Computed values

Compound, Space group, System, Method, Remark, Highest power factor over relaxation time (300 K) [×10¹⁰ W/(m K² s)], Highest power factor over relaxation time (600 K) [×10¹⁰ W/(m K² s)], Highest power factor over relaxation time (900 K) [×10¹⁰ W/(m K² s)]
silver thioarsenate, "P-43n, no. 218", holes, r²SCAN + spin-orbit coupling, "The undoped crystal's own electrons and holes change the coefficient by 10 μV/K or more up to 10¹⁸ per cm³ at 600 K and up to 10¹⁹ at 900 K, and the second set's often at heavier doping and lower temperature too. Those values, of which some even have their sign reversed, hang on the gap, and on giving electrons and holes the same relaxation time. r2SCAN usually makes a gap too narrow. HSE06 gives these bands a gap of 1.38 eV", 26, 48, 58